Ag2 Ca1 F8 Zr1 (space group Pmmm) / r²SCAN / average Bader volume of Ag 19.4 Å³ / average Bader volume of Ca 11.6 Å³ / average Bader volume of Zr 9.7 Å³ / average Bader volume of F 13.3 Å³
AlTi7N8 (space group Fm-3m) / r²SCAN / average Bader volume of Al 3.4 Å³ / average Bader volume of Ti 7.7 Å³ / average Bader volume of N 11.6 Å³